Simulation summary

Within r2SCAN, the (-112) surface of BaC2O4 in P-1 (ending in 2 O (out of BaO2) over Ba (out of BaO2) and O) is found to have an energy of occupied surface states above the valence band maximum of 0.38 eV and a mean of the two principal surface stresses (tension positive) of 0.7 N/m.

The (110) facet of parakeldyshite (ZrNa2Si2O7) in P-1 (outermost layer O, subsurface Na) was studied in r2SCAN, where its energy of occupied surface states above the valence band maximum equals 0.57 eV, its unoccupied surface-state depth (E_c − E_ss) equals 0.26 eV and its mean of the two principal surface stresses (tension positive) equals -0.2 N/m.

Within r2SCAN+U, the (100) facet of MoKCs2F6 in Fm-3m (outermost layer half a plane of Cs, subsurface F) is found to have an energy of occupied surface states above the valence band maximum of 0.14 eV and a mean of the two principal surface stresses (tension positive) of 0.3 N/m.

The (100) surface of AgGaO2 in Pna21 (ending in O over Ga, AgO and AgGaO) was studied in r2SCAN, where its energy of occupied surface states above the valence band maximum equals 0.66 eV and its mean of the two principal surface stresses (tension positive) equals 0.3 N/m.

The (130) facet of Ba3Sb4 in Fdd2 (outermost layer Sb, subsurface Sb and 3 Ba) was studied in r2SCAN+rVV10, where its energy of occupied surface states above the valence band maximum equals 0.33 eV and its mean of the two principal surface stresses (tension positive) equals 0.5 N/m.

Within r2SCAN, the (001) facet of cadmium pyrophosphate in P-1 (outermost layer 2 O, subsurface CdO) is found to have an energy of occupied surface states above the valence band maximum of 0.58 eV and a mean of the two principal surface stresses (tension positive) of 1.4 N/m.

Within r2SCAN, the (10-1) surface of HfZrO4 in P21 (ending in 2 O over O) is found to have an energy of occupied surface states above the valence band maximum of 0.42 eV, an unoccupied surface-state depth (E_c − E_ss) of 0.11 eV and a mean of the two principal surface stresses (tension positive) of -0.7 N/m.

The (131) facet of NiMg2O3 in C2/m (outermost layer NiMg2O3, subsurface NiMg2O3) was studied in r2SCAN+U, where its energy of occupied surface states above the valence band maximum equals 0.19 eV, its unoccupied surface-state depth (E_c − E_ss) equals 0.73 eV and its mean of the two principal surface stresses (tension positive) equals 3.5 N/m.

The (100) surface of Ca3Cr3(PO4)4 in P-1 (ending in Ca over O) was studied in r2SCAN+U, where its energy of occupied surface states above the valence band maximum equals 0.10 eV and its mean of the two principal surface stresses (tension positive) equals -0.2 N/m.

Within r2SCAN, the (001) facet of potassium tetraamidozincate in P-1 (outermost layer H, subsurface H) is found to have an energy of occupied surface states above the valence band maximum of 0.10 eV and a mean of the two principal surface stresses (tension positive) of 0.1 N/m.

The (010) facet of C4H6Mn2O6 in P2_1/c (outermost layer H2O, subsurface O) was studied in r2SCAN+U+rVV10, where its energy of occupied surface states above the valence band maximum equals 0.18 eV and its mean of the two principal surface stresses (tension positive) equals -0.4 N/m.

Within r2SCAN+rVV10, the (100) surface of cotunnite (PbCl2) in Pnma (ending in Cl over Cl and Pb) is found to have an energy of occupied surface states above the valence band maximum of 0.11 eV, an unoccupied surface-state depth (E_c − E_ss) of 0.25 eV and a mean of the two principal surface stresses (tension positive) of 0.7 N/m.

The (01-12) surface of rhombohedral NaAsF6 in R-3 (ending in F over 2 F) was studied in r2SCAN, where its energy of occupied surface states above the valence band maximum equals 0.16 eV and its mean of the two principal surface stresses (tension positive) equals 0.1 N/m.

The (110) facet of SrB4S7 in Pmn2_1 (outermost layer B, subsurface S) was studied in r2SCAN, where its energy of occupied surface states above the valence band maximum equals 0.55 eV, its unoccupied surface-state depth (E_c − E_ss) equals 1.29 eV and its mean of the two principal surface stresses (tension positive) equals 0.4 N/m.

The (010) facet of alpha-nickel orthosilicate (outermost layer half a plane of Ni, subsurface O) was studied in r2SCAN+U, where its energy of occupied surface states above the valence band maximum equals 0.33 eV, its unoccupied surface-state depth (E_c − E_ss) equals 1.72 eV and its mean of the two principal surface stresses (tension positive) equals 0.4 N/m.

Within r2SCAN, the (0001) facet of glaserite tripotassium sodium disulfate (outermost layer half a plane of Na, subsurface K) is found to have an energy of occupied surface states above the valence band maximum of 0.17 eV and a mean of the two principal surface stresses (tension positive) of -0.4 N/m.